Computed values

| Compound | Symmetry | Theory | Hyperbolic window width [eV] |
|---|---|---|---|
| ZrTaN | P4/nmm | r²SCAN | 0.00 |